DFT results

transition-state theory on RPBE//r2SCAN+rVV10 predicts that the etch step (*O)3Si(OH) + HF(g) + HF(g) → (*O)2SiF(OH) + *OH + HF(g) (HF breaking the Si-O back bond, with a second HF as the proton's relay) on amorphous SiO2 surface with an OH density of 4.1 nm⁻² (starting geometry around one Si atom: Si-O bonds of 1.60, 1.63, 1.64 and 1.64 Å, in a cell of 1.45 nm²) (remark: r2SCAN+rVV10 missed its lab check on barriers; one patch of a glass that a learned potential made; one site of one small amorphous model; the surface is metastable, as it has a lower form) has a log10 of the first-order rate constant in s⁻¹ for reaction of the adsorbed reactant at 25 °C of -9.6, a log10 of the first-order rate constant in s⁻¹ for reaction of the adsorbed reactant at 250 °C of -0.3 and a log10 of the first-order rate constant in s⁻¹ for reaction of the adsorbed reactant at 600 °C of 4.6. r2SCAN+rVV10 gives wurtzite Zn0.67Mg0.33O doped with 4.17% Sr on the cation sites (no applied stress, one quasirandom Zn30Mg16Sr2O48 supercell, single-domain homogeneous reversal by way of the h-BN-type structure) a mean anion displacement relative to the cations of 1.189 Å and a mean effective charge of an anion over its switching displacement of -2.01 e. DFT-r2SCAN gives an extra Zn atom in borophosphosilicate glass with three B and two P to 14 Si (mean over cells' lowest sites) (remark: not checked against measurements; the glass is a bond-switching model) a (2+/+) charge transition level above the VBM of 2.47 eV and a (+/0) charge transition level above the VBM of 2.70 eV. r2SCAN+rVV10 predicts that Si substituting for Hf at the 180° domain wall on (010) in ferroelectric orthorhombic (Pca2_1) HfO2 (same tetragonal pattern either side, aligned polar layers, biaxial strain of +1% across the polar axis, charge state 0, defect position (0, 0, 0) relative to the non-polar parent cell, one defect per 53 Å² of wall, wall stepping with oxygen held in its cation tetrahedron) (remark: not checked against measurements) has an energy barrier for moving the defect-free domain wall over the same wall area of 0.315 eV. optB88-vdW//rev-vdW-DF2 predicts that the reaction Al(CH3CH(CH2)CH3)2(N(CH3)2)* → Al(CH3CH(CH2)CH3)2* + N(CH3)2* on Al-terminated D023-ZrAl3(110) (remark: the same calculation in rev-vdW-DF2 missed its lab check) has an Ea from the adsorbed reactant of 0.58 eV and an Ea,app (from the gas-phase reactant) of -1.55 eV. DFT-PBEsol predicts that the band of the Hf-O stretch of O bonded to two Al and Hf (mixed with the Al-O stretch of O bonded to two Al and Hf; one mode per cell) at the reacting site after the step O-H* + HfCl4 → O-HfCl3* + HCl on hydroxylated α-Al2O3(0001) slab bearing 15.3 bridging OH per square nanometer of surface (lateral cell size 1.4 nm²) (remark: such values missed their lab check in r2SCAN+rVV10; the product may have lower forms) has a band position (harmonic approximation) of 740 1/cm. rev-vdW-DF2 predicts that the reaction Ti(C6H6)* → Ti(cyclo[CCHCHCHCHCH])* + H* on Si/Ti-terminated Ti5Si3(0001) (remark: the program warned about an electronic state) has a d(C–H) at the transition state for the bond being cleaved of 1.55 Å, a ν_imag of the transition state (magnitude, slab frozen) of 1220 1/cm and a ZPE correction to Ea,fwd of -0.09 eV. B3LYP-D4/C-PCM predicts that IM2 in NH3-assisted H2O cleavage of the Si–N bond of the SiCN model cluster Si(CH3)(OH)2–NHSiH3 in water (3 further explicit waters, etchant at 1 mol/L, associative path; at this point: adduct) has a silicon–nitrogen separation along the bond to the leaving group of 2.189 Å. DFT-HSE06 gives Cd on Si's site in beta-Si3N4 (P63/m) (charge -1, spin 1/2, about Cs symmetry, nucleus: N with 2 Si at 1.73 Å and 1 Cd at 2.14 Å, with the most spin) a p contribution to the site's PAW-sphere spin magnetisation of 0.495 electrons. PBEsol on HSE06 geometries predicts that the nitrogen–nitrogen complex (N_O–N_O) in anatase (TiO2) (charge +1, spin 1/2, about Cs symmetry, nucleus: N with 1 N at 1.31 Å and 2 Ti at 1.90 to 1.93 Å, part of the defect, 1.31 Å from the atom with the most spin) (remark: this charge is never the stable one) has a ¹⁴N isotropic hyperfine coupling constant of 4.01 MHz, a ¹⁴N dipolar HFCC A_dip (A∥ = A_iso + 2A_dip) of 12.5 MHz, an e²Qq/h (¹⁴N) of -3.15 MHz and a spin-up minus spin-down electron count in the atom's Voronoi cell of 0.246 electrons. DFT-HSE06 predicts that the magnesium–silicon complex (Mg_Hf–Si_Hf) in o-HfO2 (No. 29) (charge -1, spin 1/2, about C1 symmetry, nucleus: Mg with 6 O at 2.03 to 2.40 Å, part of the defect, 2.84 Å from the atom with the most spin) (remark: this charge is never the stable one; the electron may be partly the host's own; the isotropic part lacks core polarization) has an isotropic part of the ²⁵Mg hyperfine tensor of 0.54 MHz and an anisotropic ²⁵Mg hyperfine coupling constant b (A∥ = a + 2b) of -0.16 MHz. rev-vdW-DF2//r2SCAN+rVV10 predicts that the ligand transfer F* + SiCl4 → Cl* + SiFCl3, which hands Cl to a top Al atom (originally bonded to 5 F) on (11-20)-oriented α-AlF3 (lateral cell area of 1.39 nm²) (remark: r2SCAN+rVV10 missed its lab check on barriers) has an E(TS) − E(adsorbed state) of 0.39 eV, a transition state energy with respect to the separated reactants of -0.18 eV and an Ea,rev (from the adsorbed products) of 0.39 eV. r2SCAN+rVV10 predicts that a monolayer of ZrSe2 atop a polar Ga2Se3 monolayer isostructural with α-In2Se3 (1×1-on-1×1 interface, polar layer strained to the common lattice, its dipole oriented away from the ZrSe2 adjoining its hexacoordinate side) (remark: not checked against measurements) has a step in the planar-averaged electrostatic potential, upper vacuum minus lower of -1.267 V. HSE06//r2SCAN+rVV10 gives the removal of one surface atom as InCl3(g) on initially bare amorphous InGaZnO4, after replacing 7.7 O per nm² by 2 Cl each (1.16 nm² cell) (remark: not checked against measurements; a rebuilt layer, which a real surface needn't reach; an upper bound; one patch of a glass that a learned potential made) a lowest removal energy found among the sites, with any ligands supplied by the surface of 1.21 eV. r2SCAN with half a core hole predicts that an O atom (neighbours Ga at 1.80 Å (which has 5 O), In at 2.04 Å (6 O), Zn at 2.13 Å (6 O)) in amorphous phase of In-Ga-Zn-O with 2:3:1 cation stoichiometry (quenched sample no. 1, free of defects, convolved with a 1 eV broadening function, energies calibrated on the observed peak of ZnO) (remark: such values missed their lab check; a learned potential made the glass) has a rising-edge energy at 0.25 Mb in the O K-edge absorption spectrum of 531.87 eV, a centre of gravity of the oxygen K-edge X-ray absorption spectrum over 528–548 eV of 539.11 eV, an E_peak (O K-edge XAS, peak 1 of 4) of 534.6 eV, a hν at the 2nd of 4 O K-edge absorption maxima of 538.6 eV, a position of the 3rd of 4 oxygen K-edge X-ray absorption peaks of 540.2 eV and a X-ray absorption peak energy Ep (O K edge, 4th of 4 peaks) of 544.8 eV. B3LYP-D4/C-PCM gives the first transition state in the aqueous cleavage of the Si-O bond of Si(OSiH3)2(O⁻)-OSiH3 (a cluster model of SiO2 in an alkali) by water (3 further explicit waters, in pure water, associative path; at this point: Si-O forms and H transfer) a silicon–oxygen separation along the bond to the leaving group of 1.670 Å, a modulus of the imaginary frequency ωi of 156 1/cm, an interatomic distance r(Si-O) for the developing bond of 2.429 Å and an angle of the bond being formed to the leaving-group bond of 174 deg. r2SCAN+rVV10 predicts that the reaction Si-CH3 + H2S → Si-SH + CH4 of one molecule with one Si-CH3 bond in organosilicate glass (SiCOH) with one methyl group to each Si (modelled as Si22C22O33H66) (at one 1.85 Å bond picked for a low transition state, with the attacked Si bonded to 2 O and 2 C, and the leaving C to 3 H and 1 Si at angles of 111°, 111° and 113° to the bond, before the molecule comes) (remark: the glass is a bond-switching model) has an attacked-Si Bader charge of 3.04 e and a partial charge (Bader) on the leaving C of -0.73 e. PBE0-D3(BJ)//ωB97X-D3(BJ) gives the gas-phase dissociative ionization e⁻ + MnCp(CO)2(NH3) → MnCp(CO)(NH3)⁺ + CO + 2 e⁻ (remark: not checked against measurements; a ground state's spin is unsure) an Eth (thermochemical, 0 K) of 6.94 eV. TASK on r2SCAN geometries gives silicon-doped InSb (F-43m) with a dopant concentration of 2.3×10²⁰ atoms/cm³ (1.56% of the antimony replaced) (periodic doping, neutral charge state, lattice vectors held at pristine r2SCAN+rVV10 values, SOC off) (remark: not checked against measurements) a hole Fermi energy measured down from the top of the valence band of 0.133 eV and a conduction band edge energy measured from the Fermi level of 0.538 eV. HSE06 at r2SCAN's lattice gives the hafnium–oxygen complex (Hf_La–O_i) in A-type La2O3 (charge -1, C3 but nearly C3v symmetry, local vibrational mode: the 3rd highest of 4, mostly of atoms other than the defect's O, 2-fold degenerate) (remark: its lab check passed, but had no case like this; the structure may be metastable in r2SCAN; may lie within the host's longitudinal optical band) a harmonic wavenumber ν̃ of 562 1/cm. PBEsol on r2SCAN geometries predicts that Zn at an Zr site in a-ZrB2 (average over sites) (remark: not checked against measurements; a learned potential made the glass; some hops differ from the host atom's; only 1 site gave a value; sites were chosen for an easy hop of the host's atom) has a vacancy-hop activation energy relative to Zr self-diffusion (migration barrier difference minus binding energy) of -0.20 eV. DFT-r2SCAN gives an O atom (bonded to 2 Ga and 1 Zn; 2.77 Å from the defect) at interstitial H (charge -1; as a hydroxyl; nearest metals Zn at 2.2 Å, Zn at 2.5 Å, Ga at 2.5 Å, Ga at 2.7 Å and Ga at 2.7 Å) in amorphous gallium-zinc oxide (2:1 Ga:Zn) (remark: not checked against measurements; a learned potential made the glass; the structure isn't a minimum in HSE06; metals trap two of the electrons; includes a lasting rearrangement of the glass; without the cell's charged background, about 0.2 eV higher per unit of positive charge; with the core hole its sign may differ) an initial-state O 1s core-level shift (CLS) from the mean O binding energy in the defect-free film of 0.07 eV and an initial-state O 1s core-level shift (CLS) from the same atom's binding energy in the pristine structure of 0.11 eV. HSE06-D3(BJ)//r2SCAN+rVV10 gives a neutral Al atom on In's site in InAs(001)-β2(2×4), clean (2.96 nm² slab cell) (remark: r2SCAN+rVV10 missed its lab check) a segregation energy from layer 6 to a fourfold site in layer 2, negative if favored of 0.21 eV, an energy change on moving the atom from the sixth atomic layer to a threefold second-layer site, negative if favourable of 0.42 eV and a segregation energy from layer 6 to layer 4, negative if favorable of -0.03 eV. r2SCAN-D4//ωB97X-D3(BJ) gives the gas-phase dissociative ionization e⁻ + MnCp(CO)(NCMe) → MnCp(NCMe)⁺ (rearranged) + CO + 2 e⁻ (NCMe: acetonitrile) (remark: not checked against measurements; a ground state's spin is unsure) an Eth (thermochemical, 0 K) of 6.41 eV. rev-vdW-DF2 predicts that a bilayer of GaSe-type Ga2SSe (Se-Ga-Ga-S from the bottom) on GaSe midway between AbbA BccB and AbbA CaaC stacking (sites lettered from the bottom, anions in capitals, strained to a common lattice) (remark: not checked against measurements; sensitive to the choice of valence shells) has a relative stacking energy (AbbA BccB set to zero) of 13.34 meV per unit cell and a vertical separation between the closest atomic planes of neighboring layers of 3.341 Å. DFT-r2SCAN gives N on O's site next to interstitial Li in beta-Ga2O3 (C2/m) (charge 0, on the O site with 4 Ga at 1.87 to 2.07 Å) a Bader charge of one Ga atom 3.8 Å from the defect center of 1.89 e and a Bader charge of one O atom 4.1 Å from the defect center of -1.30 e. HSE06 (partly with r2SCAN force constants) + T-matrix predicts that a boron substitutional on zinc in wurtzite ZnO (No. 186) (q = +1) (remark: not checked against measurements; the defect's scattering is probably a little low; a charged defect's resonance can depend on the cell's size) has a lowest phonon scattering resonance frequency (sharp or broad) from phase-shift analysis of 4.7 THz. r2SCAN+rVV10 predicts that a lead substitutional on molybdenum in 3R-MoS2 has a Bader charge of the Pb atom in charge state -1 of 1.15 e and a Bader charge of the Pb atom in charge state -2 of 1.16 e. optB88-vdW on rev-vdW-DF2 geometries gives an ordered monolayer of the alkyne C20H38 (Ge-H* + R-C≡CH → Ge-CH=CHR*, R = octadecyl) on Ge(111), with one H on each top Ge atom (3.61 molecules per nm², 1 per cell) (remark: not checked against measurements) a SAM formation energy per molecule vs the unfunctionalized surface and gas-phase precursor (negative if exothermic) of -4.03 eV. rev-vdW-DF2 gives H2 adsorbed on Al/Sc-terminated Al3Sc(111) precovered with 6.0 I per nm² (1.16 nm² cell) (remark: this method missed its lab check on clean surfaces) an E_ads (negative if bound) of -0.05 eV. PBEsol ΔSCF on r2SCAN geometries predicts that B on C's site next to interstitial F in 4H-SiC (P63mc) (4H polytype, charge +2, on the C site with 4 Si at 1.89 Å, atom: Si with 3 C at 1.82 to 1.83 Å and 1 F at 1.85 Å, 1.9 Å from the defect) (remark: such values missed their lab check; the frozen core may make Si's shifts 10 to 20% too large) has a Si 2p BE shift referenced to the same crystallographic site in the pristine host of 1.78 eV and a Si 2p core-level shift with respect to the site-averaged pristine bulk value of 1.80 eV. harmonic transition-state theory on r2SCAN+rVV10//rev-vdW-DF2 predicts that the reaction Al(N(CH3)2)2* → Al(N(CH3)2)* + N(CH3)2* on Al/Cu-terminated θ-CuAl2(101) (remark: the same calculation in rev-vdW-DF2 missed its lab check on barriers; the surface itself rearranges) has a log10 of the forward rate coefficient in s⁻¹ at 200 °C of 8.2, a log10 of the forward rate coefficient in s⁻¹ at 300 °C of 9.1, a log10 of the forward rate coefficient in s⁻¹ at 400 °C of 9.7 and a log10 of the reverse rate constant in s⁻¹ at 300 °C, per site at unit coverages of 6.4.